[r2SCAN meta-GGA] NaCl-type SrTe: electron DOS mass = 0.93 m0, electron effective mass in the lightest direction = 0.367 m0, heaviest principal electron mass = 0.367 m0, energy separation to the next conduction band at the CBM = 2.38 eV, hole DOS mass = 1.352 m0, m_h* along the lightest direction = 0.677 m0
[r2SCAN meta-GGA] Bi₂TlRbS₄ (R3̄m, #166): electron DOS mass = 0.35 m0, electron effective mass in the lightest direction = 0.19 m0, heaviest principal electron mass = 1.86 m0, energy separation to the next conduction band at the CBM = 0.49 eV, hole DOS mass = 1.80 m0, m_h* along the lightest direction = 0.95 m0
[r2SCAN+D4] TiHfSe₂S₄ (Pm, #6): electron DOS mass = 0.81 m0, smallest splitting between the lowest and next conduction bands near the conduction band minimum = 0.33 eV, electron effective mass in the lightest direction = 0.10 m0, heaviest principal electron mass = 5.20 m0, energy separation to the next conduction band at the CBM = 0.47 eV, hole DOS mass = 2.71 m0
[r2SCAN+rVV10] RbMnBi (P4/nmm): electron DOS mass = 0.14 m0, electron effective mass in the lightest direction = 0.14 m0, heaviest principal electron mass = 0.18 m0, energy separation to the next conduction band at the CBM = 0.62 eV, hole DOS mass = 2.55 m0, m_h* along the lightest direction = 0.51 m0
[r2SCAN meta-GGA] Ga₄Bi₂O₉ (Pbam, #55): electron DOS mass = 0.71 m0, electron effective mass in the lightest direction = 0.48 m0, heaviest principal electron mass = 1.38 m0, energy separation to the next conduction band at the CBM = 1.07 eV, hole DOS mass = 9.17 m0, m_h* along the lightest direction = 2.66 m0
[r2SCAN meta-GGA] CaTeO3 (Pnma): electron DOS mass = 4.95 m0, electron effective mass in the lightest direction = 0.85 m0, heaviest principal electron mass = 4.59 m0, energy separation to the next conduction band at the CBM = 0.28 eV, hole DOS mass = 2.11 m0, m_h* along the lightest direction = 0.95 m0
[r2SCAN meta-GGA] PbSrS₂ (P4/mmm, #123): electron DOS mass = 0.38 m0, electron effective mass in the lightest direction = 0.14 m0, heaviest principal electron mass = 0.75 m0, energy separation to the next conduction band at the CBM = 0.46 eV, hole DOS mass = 0.27 m0, m_h* along the lightest direction = 0.17 m0
[r2SCAN meta-GGA] AlOI (Pmmn, #59): electron DOS mass = 1.68 m0, electron effective mass in the lightest direction = 0.43 m0, heaviest principal electron mass = 3.81 m0, energy separation to the next conduction band at the CBM = 0.73 eV, hole DOS mass = 2.51 m0, m_h* along the lightest direction = 0.25 m0